First-principles data

CH3CH(CH3)O on the (0001) surface of ruthenium by rev-vdW-DF2 → net Bader charge of the adsorbate -0.46 e, work function change upon adsorption at one adsorbate per 1.02 nm² -0.80 eV, highest adsorbate normal-mode frequency (harmonic approximation) 3016 cm-1